Simulation summary

Compound; Symmetry; System; Theory; Remark; Result
Al8Mo3; C2/m; aluminum on the molybdenum site, site of multiplicity 2 and symmetry 2/m, cell with β = 101°; r2SCAN + dilute-defect thermodynamics; "not checked against measurements; uses lower magnetic states in which it wasn't relaxed"; "effective formation energy at 300 °C in the stoichiometric crystal 3.31 eV; Arrhenius formation energy at 300 °C in Al-rich material (0.2 at.% excess Al) 1.17 eV; Arrhenius formation energy at 300 °C in Mo-rich material (0.2 at.% excess Mo) 5.20 eV"
Al2Lu; Fd-3m; aluminum vacancy; RPBE + dilute-defect thermodynamics; the same calculation in r2SCAN missed its lab check on diffusion in compounds; "effective formation energy at 300 °C in the stoichiometric crystal 1.46 eV; Arrhenius formation energy at 300 °C in Al-rich material (0.2 at.% excess Al) 1.94 eV; Arrhenius formation energy at 300 °C in Lu-rich material (0.2 at.% excess Lu) 0.97 eV"
AlAu; P21/m; gold on the aluminum site, site of multiplicity 2 and symmetry m, lowest such form found, cell with β = 92°; RPBE + dilute-defect thermodynamics; not checked against measurements; "effective formation energy at 300 °C in the stoichiometric crystal 1.04 eV; Arrhenius formation energy at 300 °C in Al-rich material (0.2 at.% excess Al) 1.73 eV; Arrhenius formation energy at 300 °C in Au-rich material (0.2 at.% excess Au) -0.07 eV"
Al6Re; Cmcm; aluminum self-interstitial, Al-Al dumbbell on Al's site, oriented about ⟨1-12⟩; RPBE + dilute-defect thermodynamics; not checked against measurements; "effective formation energy at 300 °C in the stoichiometric crystal 1.39 eV; Arrhenius formation energy at 300 °C in Al-rich material (0.2 at.% excess Al) 1.22 eV; Arrhenius formation energy at 300 °C in Re-rich material (0.2 at.% excess Re) 1.65 eV"
HfAl; Cmcm; Hf vacancy; RPBE + dilute-defect thermodynamics; the same calculation in r2SCAN missed its lab check on diffusion in compounds; "effective formation energy at 300 °C in the stoichiometric crystal 2.71 eV; Arrhenius formation energy at 300 °C in Al-rich material (0.2 at.% excess Al) 2.11 eV; Arrhenius formation energy at 300 °C in Hf-rich material (0.2 at.% excess Hf) 3.30 eV"
ScSi; Cmcm; scandium on the silicon site; PBEsol + dilute-defect thermodynamics; not checked against measurements; "effective formation energy at 300 °C in the stoichiometric crystal 4.18 eV; Arrhenius formation energy at 300 °C in Sc-rich material (0.2 at.% excess Sc) -0.04 eV; Arrhenius formation energy at 300 °C in Si-rich material (0.2 at.% excess Si) 6.80 eV"
AlRu; Pm-3m; aluminum self-interstitial, Al-Al dumbbell on Al's site, oriented about ⟨110⟩; RPBE + dilute-defect thermodynamics; "not checked against measurements; uses lower magnetic states in which it wasn't relaxed"; "effective formation energy at 300 °C in the stoichiometric crystal 5.19 eV; Arrhenius formation energy at 300 °C in Al-rich material (0.2 at.% excess Al) 4.66 eV; Arrhenius formation energy at 300 °C in Ru-rich material (0.2 at.% excess Ru) 5.72 eV"
TiSi; Pnma; Ti vacancy; PBEsol + dilute-defect thermodynamics; the same calculation in r2SCAN missed its lab check on diffusion in compounds; "effective formation energy at 300 °C in the stoichiometric crystal 2.38 eV; Arrhenius formation energy at 300 °C in Si-rich material (0.2 at.% excess Si) 0.70 eV; Arrhenius formation energy at 300 °C in Ti-rich material (0.2 at.% excess Ti) 4.05 eV"
Al3Nb; I4/mmm; aluminum vacancy, site of multiplicity 2 and symmetry 4/mmm, D022 structure; PBEsol + dilute-defect thermodynamics; the same calculation in r2SCAN missed its lab check on diffusion in compounds; "effective formation energy at 300 °C in the stoichiometric crystal 1.98 eV; Arrhenius formation energy at 300 °C in Al-rich material (0.2 at.% excess Al) 2.56 eV; Arrhenius formation energy at 300 °C in Nb-rich material (0.2 at.% excess Nb) 1.55 eV"
CaSi; Cmcm; silicon on the calcium site; r2SCAN + dilute-defect thermodynamics; "not checked against measurements; uses lower magnetic states in which it wasn't relaxed"; "effective formation energy at 300 °C in the stoichiometric crystal 2.32 eV; Arrhenius formation energy at 300 °C in Ca-rich material (0.2 at.% excess Ca) 5.13 eV; Arrhenius formation energy at 300 °C in Si-rich material (0.2 at.% excess Si) -0.01 eV"
Al2Sc; Fd-3m; scandium vacancy; r2SCAN + dilute-defect thermodynamics; this method missed its lab check on diffusion in compounds; "effective formation energy at 300 °C in the stoichiometric crystal 2.01 eV; Arrhenius formation energy at 300 °C in Al-rich material (0.2 at.% excess Al) 0.95 eV; Arrhenius formation energy at 300 °C in Sc-rich material (0.2 at.% excess Sc) 3.07 eV"
TiSi2; Fddd; Ti on Si's site, with a the shortest axis and c the longest; PBEsol + dilute-defect thermodynamics; not checked against measurements; "effective formation energy at 300 °C in the stoichiometric crystal 2.53 eV; Arrhenius formation energy at 300 °C in Si-rich material (0.2 at.% excess Si) 5.35 eV; Arrhenius formation energy at 300 °C in Ti-rich material (0.2 at.% excess Ti) 0.00 eV"
CoSi; P213; Co on Si's site; RPBE + dilute-defect thermodynamics; not checked against measurements; "effective formation energy at 300 °C in the stoichiometric crystal 1.14 eV; Arrhenius formation energy at 300 °C in Co-rich material (0.2 at.% excess Co) 0.00 eV; Arrhenius formation energy at 300 °C in Si-rich material (0.2 at.% excess Si) 3.42 eV"
Al3Ta; I4/mmm; tantalum vacancy, D022 structure; RPBE + dilute-defect thermodynamics; the same calculation in r2SCAN missed its lab check on diffusion in compounds; "effective formation energy at 300 °C in the stoichiometric crystal 1.16 eV; Arrhenius formation energy at 300 °C in Al-rich material (0.2 at.% excess Al) 0.00 eV; Arrhenius formation energy at 300 °C in Ta-rich material (0.2 at.% excess Ta) 2.03 eV"
Al2Cu; I4/mcm; copper vacancy; RPBE + dilute-defect thermodynamics; the same calculation in r2SCAN missed its lab check on diffusion in compounds; "effective formation energy at 300 °C in the stoichiometric crystal 0.77 eV; Arrhenius formation energy at 300 °C in Al-rich material (0.2 at.% excess Al) 0.39 eV; Arrhenius formation energy at 300 °C in Cu-rich material (0.2 at.% excess Cu) 1.16 eV"
Al3Zr; I4/mmm; Zr vacancy, D023 structure; PBEsol + dilute-defect thermodynamics; the same calculation in r2SCAN missed its lab check on diffusion in compounds; "effective formation energy at 300 °C in the stoichiometric crystal 1.58 eV; Arrhenius formation energy at 300 °C in Al-rich material (0.2 at.% excess Al) 0.17 eV; Arrhenius formation energy at 300 °C in Zr-rich material (0.2 at.% excess Zr) 2.77 eV"
SiY; Cmcm; silicon on the yttrium site, lowest such form found; PBEsol + dilute-defect thermodynamics; not checked against measurements; "effective formation energy at 300 °C in the stoichiometric crystal 2.51 eV; Arrhenius formation energy at 300 °C in Si-rich material (0.2 at.% excess Si) -0.01 eV; Arrhenius formation energy at 300 °C in Y-rich material (0.2 at.% excess Y) 7.10 eV"
AlMo3; Pm-3n; aluminum self-interstitial, in an open site, not as a dumbbell, lowest such form found; r2SCAN + dilute-defect thermodynamics; not checked against measurements; "effective formation energy at 300 °C in the stoichiometric crystal 7.26 eV; Arrhenius formation energy at 300 °C in Al-rich material (0.2 at.% excess Al) 6.23 eV; Arrhenius formation energy at 300 °C in Mo-rich material (0.2 at.% excess Mo) 8.28 eV"
Al3V; I4/mmm; aluminum vacancy, site of multiplicity 4 and symmetry -4m2, D022 structure; RPBE + dilute-defect thermodynamics; the same calculation in r2SCAN missed its lab check on diffusion in compounds; "effective formation energy at 300 °C in the stoichiometric crystal 1.87 eV; Arrhenius formation energy at 300 °C in Al-rich material (0.2 at.% excess Al) 2.26 eV; Arrhenius formation energy at 300 °C in V-rich material (0.2 at.% excess V) 1.58 eV"
AlPt; P213; aluminum vacancy; r2SCAN + dilute-defect thermodynamics; this method missed its lab check on diffusion in compounds; "effective formation energy at 300 °C in the stoichiometric crystal 1.65 eV; Arrhenius formation energy at 300 °C in Al-rich material (0.2 at.% excess Al) 2.86 eV; Arrhenius formation energy at 300 °C in Pt-rich material (0.2 at.% excess Pt) 0.87 eV"
Al3Sc; Pm-3m; aluminum on the scandium site; PBEsol + dilute-defect thermodynamics; not checked against measurements; "effective formation energy at 300 °C in the stoichiometric crystal 1.70 eV; Arrhenius formation energy at 300 °C in Al-rich material (0.2 at.% excess Al) -0.01 eV; Arrhenius formation energy at 300 °C in Sc-rich material (0.2 at.% excess Sc) 3.35 eV"
PtAl2; Fm-3m; interstitial Al, in an open site, not as a dumbbell, lowest such form found; r2SCAN + dilute-defect thermodynamics; not checked against measurements; "effective formation energy at 300 °C in the stoichiometric crystal 0.50 eV; Arrhenius formation energy at 300 °C in Al-rich material (0.2 at.% excess Al) 0.01 eV; Arrhenius formation energy at 300 °C in Pt-rich material (0.2 at.% excess Pt) 0.75 eV"
Re2Al; I4/mmm; Al vacancy; r2SCAN + dilute-defect thermodynamics; this method missed its lab check on diffusion in compounds; "effective formation energy at 300 °C in the stoichiometric crystal 2.86 eV; Arrhenius formation energy at 300 °C in Al-rich material (0.2 at.% excess Al) 3.78 eV; Arrhenius formation energy at 300 °C in Re-rich material (0.2 at.% excess Re) 1.93 eV"
RhSi; Pnma; Si vacancy; RPBE + dilute-defect thermodynamics; the same calculation in r2SCAN missed its lab check on diffusion in compounds; "effective formation energy at 300 °C in the stoichiometric crystal 1.96 eV; Arrhenius formation energy at 300 °C in Rh-rich material (0.2 at.% excess Rh) 0.45 eV; Arrhenius formation energy at 300 °C in Si-rich material (0.2 at.% excess Si) 3.30 eV"
Al2Au; Fm-3m; aluminum self-interstitial, in an open site, not as a dumbbell, lowest such form found; RPBE + dilute-defect thermodynamics; not checked against measurements; "effective formation energy at 300 °C in the stoichiometric crystal 1.41 eV; Arrhenius formation energy at 300 °C in Al-rich material (0.2 at.% excess Al) 1.02 eV; Arrhenius formation energy at 300 °C in Au-rich material (0.2 at.% excess Au) 1.80 eV"
Al3Ni; Pnma; aluminum self-interstitial, in an open site, not as a dumbbell, lowest such form found; RPBE + dilute-defect thermodynamics; not checked against measurements; "effective formation energy at 300 °C in the stoichiometric crystal 2.22 eV; Arrhenius formation energy at 300 °C in Al-rich material (0.2 at.% excess Al) 1.89 eV; Arrhenius formation energy at 300 °C in Ni-rich material (0.2 at.% excess Ni) 2.46 eV"
Pt2Si; I4/mmm; platinum vacancy; r2SCAN + dilute-defect thermodynamics; this method missed its lab check on diffusion in compounds; "effective formation energy at 300 °C in the stoichiometric crystal 1.16 eV; Arrhenius formation energy at 300 °C in Pt-rich material (0.2 at.% excess Pt) 1.74 eV; Arrhenius formation energy at 300 °C in Si-rich material (0.2 at.% excess Si) 0.20 eV"
Al2Y; Fd-3m; yttrium vacancy; PBEsol + dilute-defect thermodynamics; the same calculation in r2SCAN missed its lab check on diffusion in compounds; "effective formation energy at 300 °C in the stoichiometric crystal 1.90 eV; Arrhenius formation energy at 300 °C in Al-rich material (0.2 at.% excess Al) 0.77 eV; Arrhenius formation energy at 300 °C in Y-rich material (0.2 at.% excess Y) 3.05 eV"
SiZr; Cmcm; Zr substituting for Si and paired with an Si self-interstitial, lowest such form found; PBEsol + dilute-defect thermodynamics; not checked against measurements; "effective formation energy at 300 °C in the stoichiometric crystal 8.00 eV; Arrhenius formation energy at 300 °C in Si-rich material (0.2 at.% excess Si) 9.48 eV; Arrhenius formation energy at 300 °C in Zr-rich material (0.2 at.% excess Zr) 5.56 eV"
Os2Al3; I4/mmm; Al vacancy, site of multiplicity 4 and symmetry 4mm; PBEsol + dilute-defect thermodynamics; "the same calculation in r2SCAN missed its lab check on diffusion in compounds; uses lower magnetic states in which it wasn't relaxed"; "effective formation energy at 300 °C in the stoichiometric crystal 2.37 eV; Arrhenius formation energy at 300 °C in Al-rich material (0.2 at.% excess Al) 2.91 eV; Arrhenius formation energy at 300 °C in Os-rich material (0.2 at.% excess Os) 1.83 eV"
Ru2Si; Pnma; silicon vacancy; RPBE + dilute-defect thermodynamics; the same calculation in r2SCAN missed its lab check on diffusion in compounds; "effective formation energy at 300 °C in the stoichiometric crystal 2.60 eV; Arrhenius formation energy at 300 °C in Ru-rich material (0.2 at.% excess Ru) 1.93 eV; Arrhenius formation energy at 300 °C in Si-rich material (0.2 at.% excess Si) 3.27 eV"
Mo5Si3; I4/mcm; molybdenum vacancy, site of multiplicity 16 and symmetry m..; PBEsol + dilute-defect thermodynamics; the same calculation in r2SCAN missed its lab check on diffusion in compounds; "effective formation energy at 300 °C in the stoichiometric crystal 1.92 eV; Arrhenius formation energy at 300 °C in Mo-rich material (0.2 at.% excess Mo) 2.41 eV; Arrhenius formation energy at 300 °C in Si-rich material (0.2 at.% excess Si) 1.40 eV"